- In2Ag in R-3m: DFT (PBE) ΔEf 0.1 eV per atom
- V3Ta2CN4 in Amm2: r2SCAN meta-GGA (remark: doubtful: it includes the strain energy of another functional's geometry) ΔEf -1.0 eV per atom